DFT results

Compound	Case	Method	Remark	Result
gaseous TaCl4(py)	name: tetrachloro(pyridine)tantalum	ωB97M-V//ωB97X-D3(BJ)	not checked against measurements	adiabatic ionization energy 6.56 eV
gaseous WI5	name: tungsten pentaiodide	B2GP-PLYP-D3(BJ)//ωB97X-D3(BJ)	not checked against measurements; a ground state's spin is unsure; the ion may have a lower form	adiabatic ionization energy 7.41 eV
gaseous Cu(OAc)2	name: bis(acetato)copper	ωB97M-V//ωB97X-D3(BJ)	not checked against measurements	adiabatic ionization energy 9.26 eV; VEA 1.01 eV
gaseous tmeda	name: tetramethylethylenediamine	r²SCAN-D4//ωB97X-D3(BJ)	-	adiabatic ionization energy 6.60 eV
gaseous Se(SH)	name: (sulfanyl)selenium	B2GP-PLYP-D3(BJ)//ωB97X-D3(BJ)	not checked against measurements; a ground state's spin is unsure	adiabatic ionization energy 9.04 eV
gaseous InCl3(AsH3)	name: (arsine)trichloroindium	B2GP-PLYP-D3(BJ)//ωB97X-D3(BJ)	not checked against measurements; DFT may falsely share the charge between the ion's pieces	ionization energy (adiabatic, cation in loosely held pieces) 9.57 eV
gaseous ZrCl3	name: zirconium trichloride	CCSD(T)//ωB97X-D3(BJ)	not checked against measurements	adiabatic ionization energy 7.88 eV; VEA 1.37 eV
gaseous P2	name: diphosphorus	B2GP-PLYP-D3(BJ)//ωB97X-D3(BJ)	not checked against measurements	adiabatic ionization energy 10.38 eV; VEA 0.36 eV; EA_ad 0.56 eV; anion vertical detachment energy 0.58 eV